First-principles data

isolated H adatom on W(211) | DFT-PBEsol | shortest adatom–W bond length at the global-minimum site 1.89 Å | height above the topmost atom of the clean surface at the most stable adsorption site 1.37 Å | Bader charge in the most favourable adsorption site -0.45 e | absolute value of the Hirshfeld-projected spin moment on the adatom, most stable site 0.00 μ_B